DFT results

compound & system & method & remark & minimum bond distance r$_{min}$(N–C) [Å] & distance from N to its farthest bonded C neighbor [Å] & d_N-Ta [Å] & vertical distance above the highest heavy atom of the adsorbate-free surface [Å] \\
\hline
hydroxylated m-HfO$_{2}$(-111) with terminal and bridging OH coverages of 2.3 and 2.3 nm⁻² & N atom (in C8H20N2OTa; bonded to 2 C and Ta) of the adsorbed product of the step O-Ta(NtBu)(NEt2)2* + H2O → O-Ta(NtBu)(NEt2)(OH)* + HNEt2 (earlier: Ta(NtBu)(NEt2)3 binds at O-H and loses NEt2 as HNEt2), coverage 0.76 per nm² & r2SCAN+rVV10 & the product may have lower forms & 1.46 & 1.47 & 2.00 & 2.5 \\